Computed values

Crystal & Symmetry & Method & Degree of transport spin polarisation [%] \\
\hline
CsAgPuSeS$_2$ & P2$_1$/m, No. 11 & r2SCAN+rVV10 & 45 \\
RbMn$_4$S$_8$ & R$\bar{3}$m, No. 166 & r2SCAN & -43 \\
K$_2$MgU$_2$Se$_6$ & C2/m, No. 12 & r2SCAN+rVV10 & 100 \\
Rb$_5$Pu$_3$O$_{12}$ & P$\bar{6}$2m, No. 189 & r2SCAN+U & 100 \\
MnPaGe$_2$O$_8$ & I$\bar{4}$m2, No. 119 & r2SCAN+U & 88 \\
Sr$_3$Ni$_2$Zn$_2$As$_4$ & P$\bar{3}$m1, No. 164 & r2SCAN & -10 \\